First-principles data

Crystal; Space group; Case; Theory; Result
Zr2TiS3Se3; Cm, no. 8; two-dimensional crystal, thickness of 2 layers; HSE06+D3; electron affinity 5.3 eV
In7P3As4; R3, no. 146; Te-for-As substitution (Te_As) (site 2 of 2), on 1 of 8 sublattice sites; r²SCAN; "lattice parameter a 11.40 Å; lattice constant c 10.51 Å; mean distance between the dopant and its 4 nearest neighbours 2.895 Å; relative change in volume per atom 3.075 %"
NiAl2 (100) surface; I4/mmm, no. 139; 4.0 Å thick layer; PBEsol; surface formation energy 1.6 J/m2
ZrTiFe2; P4/mmm, no. 123; Nb-for-Ti substitution (Nb_Ti), on 1 of 8 sublattice sites; vdW-DF3-opt2; substitutional energy 0.7 eV